First-principles data

r2SCAN+rVV10 run on SiO₂ (amorphous, F coverage 4.1 nm⁻²), etch step (*O)2SiF2 + H2O(g) → (*O)SiF2(OH) + *OH (H2O breaking the Si-O back bond; once the site has reacted with 1 HF), fourfold-coordinated Si, initially 1.56/1.57 Å from its F neighbors and 1.60/1.60 Å from its O neighbors, 1.60 Å bond dissociates, 1.45 nm² simulation cell (remark: one patch of a glass that a learned potential made; one site of one small amorphous model; the surface is metastable, as it has a lower form; charges from the smooth valence density) finished: Bader charge on the reacting Si in the TS = 3.28 e, Bader charge on the reacting H in the TS = 0.68 e
HSE06 ΔSCF on r2SCAN+rVV10 geometries run on surface-hydroxylated m-HfO₂(1̄11) (2.3 OH_t and 2.3 OH_br per nm²), Cl atom (bonded to Hf of the surface) of reacted PCl3 (split into Cl2P (on Hf and O) and Cl (on Hf)), at a coverage of 0.76/nm² (remark: not checked against measurements; other products may be lower) finished: chemical shift ΔEb of the chlorine 2p3/2 binding energy relative to chlorine bonded to phosphorus in PCl₃ vapour = -3.63 eV
transition-state theory with Eckart tunneling on ωB97M-V//ωB97X-D3(BJ) run on gas-phase abstraction SiH(N(CH3)2)3 + NH2 → SiH(N(CH2)(CH3))(N(CH3)2)2 + NH3 finished: log10 of the ratio of reaction rate to collision rate at 100 °C in the high-pressure limit = -5.5, log10 of the ratio of reaction rate to collision rate at 200 °C in the high-pressure limit = -5.3, log10 of the ratio of reaction rate to collision rate at 300 °C in the high-pressure limit = -5.0, log10 of the ratio of reaction rate to collision rate at 400 °C in the high-pressure limit = -4.8
rev-vdW-DF2 run on amorphous InGaZnO₄ surface carrying 6.9 × 10¹⁴ OH/cm², band of the Ga-O stretch of OH bonded to Ga (mixed with the bend of OH bonded to two Zn; the lower in wavenumber of 2 such; 2 modes per cell) at the reacting site before the step O-H* + HfCl4 → O-HfCl3* + HCl, slab model with a cell area of 1.2 nm² (remark: such values missed their lab check in r2SCAN+rVV10; one small patch, and a learned potential made the glass) finished: mean harmonic wavenumber weighted by IR intensity = 630 cm-1
HSE06-D3(BJ)//r2SCAN+rVV10 run on hydroxylated monoclinic ZrO₂ (1̄11) surface with terminal OH, bridging OH and H₂O at 2.3, 2.3 and 2.3 nm⁻², etch step *Zr + *OH + HI(g) → *Zr-I + H2O(g) (HI turning OH into H2O), lateral cell size: 1.33 nm² finished: calculated pre-reaction bandgap of the thin slab with surface states = 5.58 eV, highest occupied level of the slab relative to the vacuum level before reaction = -7.37 eV, E_LUMO − E_vac of the slab before reaction = -1.79 eV, calculated gap between the highest occupied and lowest unoccupied levels of the thin slab, surface states included, after the step and loss of any gaseous product = 4.45 eV, E_HOMO − E_vac of the slab (after the step, any gaseous product desorbed) = -6.68 eV, E_LUMO of the reacted slab (E_vac = 0, any gas product removed) = -2.23 eV
r2SCAN on HSE06 geometries run on ZrHfO₄ [No. 7], Si_{Hf}-Hᵢ pair, polar orthorhombic phase, Hf and Zr in alternate (001) planes, charge 0, spin 1/2, about C1 symmetry, nucleus: O with 1 Si at 1.66 Å and 2 Zr at 2.10 to 2.28 Å, 1.66 Å from the atom with the most spin (remark: this charge is never the stable one; in a test radical the isotropic part was over 25% off the all-electron value) finished: isotropic ¹⁷O hyperfine constant A_iso = -40.4 MHz, uniaxial hyperfine constant b of the oxygen-17 nucleus (A∥ = a + 2b) = -9.06 MHz
hybrid DFT (HSE06) run on Al₂O₃/Si(001), O atom (bonded to 1 Si at 1.58 Å and 1 Al at 1.77 Å with an angle of 148°; 3.0 Å from the defect's centre; 0.2 Å into the amorphous Al2O3 from the interface) at a Si dangling bond (backed by two Si and one O) with P in place of the Si (charge -2; 0.5 Å into the Si from the interface) in a stack (remark: one small model of the interface; includes a wider rearrangement of the stack; the defect has rebonded away from its first site) finished: IAO atomic charge of oxygen in the electronic ground state = -0.94 e
RPBE on r2SCAN geometries run on ZrC [No. 225], Ir impurity, element-rich limits at μi = μi(pure element) or where a vacancy formation energy reaches zero, other compounds neglected (remark: the same calculation in r2SCAN missed its lab check; this route is in doubt) finished: activation energy for Zr-vacancy-mediated diffusion at equilibrium under Zr-rich conditions, referenced to the most stable site = 9.37 eV, C-rich equilibrium activation enthalpy of diffusion via V_Zr, with its most stable site as the zero of energy = 8.49 eV
DD-RSH-CAM run on bixbyite Dy₂O₃, Niᵢ (remark: a lower state may be missing; less sure for a partly filled d or f shell; the host's gap may be too wide; this method missed its lab check) finished: (+2/+1) defect level above the top of the valence band = 4.79 eV, (+2/+1) defect level below the bottom of the conduction band = 1.93 eV, (+1/0) defect level above the top of the valence band = 5.92 eV, (+1/0) defect level below the bottom of the conduction band = 0.80 eV
r2SCAN-D4/SMD//B3LYP-D4 with no outer waters and a literature proton hydration energy run on formation of [TeO₂(C₆H₄O₂)(OH)₂]²⁻(aq) and H⁺(aq) from [TeO(C₆H₄O₂)(OH)₃]⁻(aq), ligand, in any protonation state: catecholate (remark: the same calculation in ωB97M-V/SMD missed its lab check; the method's mean absolute error on like measurements is 4.0 log units) finished: dissociation constant (pKa, 25 °C) = 12.9
r2SCAN with semicore states run on amorphous oxide of In and Zn in the atomic ratio 5:1, O atom (bonded to 3 In and 1 Zn at 2.07 to 2.23 Å), melt-quench model no. 4, without defects (remark: such values missed their lab check; a learned potential made the glass) finished: ¹⁷O quadrupolar coupling constant C_Q = 1.18 MHz
hybrid DFT (HSE06) run on Ga_i near the a-Al₂O₃/a-InGaZn₄O₇ interface, on the amorphous InGaZn₄O₇ side of interface 1 at 1.0 Å, 5 O neighbours in the +3 state and 3 O + 1 Zn in the +1 state (remark: one site in one model; the defect moves or rebonds away from this site) finished: net spin magnetic moment in charge state +3 = 0.00 Bohr magnetons, shortest interatomic distance from the Ga atom to a bonded neighbour, O, charge state +3 = 1.827 Å, q_IAO(Ga), charge state +3 = 1.12 e